an isolated pair of neutral Li and Mn atoms, lowest electronic state found
functional: scalar-relativistic r²SCAN
highest occupied orbital energy (1.3 Å apart): -4.44 eV
highest occupied orbital energy (1.4 Å apart): -4.32 eV
highest occupied orbital energy (1.5 Å apart): -4.04 eV
highest occupied orbital energy (1.6 Å apart): -3.71 eV
highest occupied orbital energy (1.8 Å apart): -3.16 eV
highest occupied orbital energy (2 Å apart): -2.78 eV

W on Ta's site in amorphous Ta4N, mean over sites
functional: DFT (r2SCAN)
remark: not checked against measurements; a learned potential made the glass; sites were chosen for an easy hop of the host's atom
barrier to hop into a neighbouring Ta vacancy: 1.28 eV

Si3Ge (P-4m2) with Ga on 12.5% of the Ge sites (1.5×10²¹ cm⁻³), ordered alloy, periodic array of neutral dopants, at the undoped r2SCAN lattice
functional: DFT (r2SCAN)
remark: the same calculation in HSE06 missed its lab check
change from spin-orbit coupling in the optical effective mass (undoped host with as many holes in rigid bands): 2 %

the eighth transition state in the aqueous cleavage of the Si-N bond of Si(OSiH3)(NH2)2-NHSiH3 (a cluster model of silicon oxynitride) by water (helped by H3PO4), 3 further explicit waters, etchant at 1 mol/L, associative path; at this point: Si-N breaks
functional: ωB97M-V/SMD//B3LYP-D4
Si-N Wiberg bond order (bond to the leaving group): 0.19
intrinsic atomic orbital charge on the central Si: 1.82 e
intrinsic atomic orbital charge on the leaving N: -0.98 e

β-Si3N4(0001) with 6.0 NH2 and 6.0 NH per nm², reaction N-H* + ZrCl4 → N-ZrCl3* + HCl (first ligand exchange), 1.50 nm² cell
functional: ωB97M-V//r²SCAN+rVV10 with a CCSD(T) cluster correction
remark: not checked against measurements
reaction energy (from the separated reactants to the separated products): -0.43 eV
reaction energy (from the separated reactants to the adsorbed products, before desorption): -0.83 eV
desorption energy of the gaseous product: 0.39 eV

substitutional O on one Se site with an adjacent Se vacancy on the opposite side of free-standing monolayer 2H-MoSe2
functional: rev-vdW-DF2
remark: not checked against measurements
binding energy (positive if they attract) (between neutral defects): 0.24 eV

a-In2O3, In atom (bonded to 6 O; to 5 O without the defect; 3.79 Å from the defect) at interstitial H (charge -1; as a hydroxyl; nearest metals In at 2.3 Å, In at 2.6 Å, In at 2.7 Å, In at 2.8 Å and In at 3.0 Å)
functional: LAK on r²SCAN geometries
remark: such values missed their lab check, which had only other elements; a learned potential made the glass; it may ionize in a larger cell; metals trap two of the electrons, and in HSE06 such forms are almost never as stable as charge +1; includes a lasting rearrangement of the glass
quadrupole coupling C_Q of ¹¹⁵In: 219 MHz

amorphous Ga-Zn oxide (Ga:Zn = 1:2), O atom (neighbours Zn at 1.87 Å (which has 4 O), Zn at 1.88 Å (4 O), Zn at 1.93 Å (4 O); 2.84 Å from the defect) at an O vacancy holding one H (charge -1; as H on metal; the missing O was bonded to 4 Zn; nearest metals Zn at 1.6 Å, Zn at 1.8 Å, Zn at 1.9 Å, Zn at 2.1 Å and Zn at 2.9 Å)
functional: LAK ΔSCF on r²SCAN geometries
remark: not checked against measurements; a learned potential made the glass; it may ionize in a larger cell; metals trap two of the electrons, and in HSE06 such forms are almost never as stable as charge +1; without the cell's charged background, about 0.2 eV higher per unit of positive charge
core-level O 1s binding-energy shift (relative to its element's mean in the defect-free film): -0.82 eV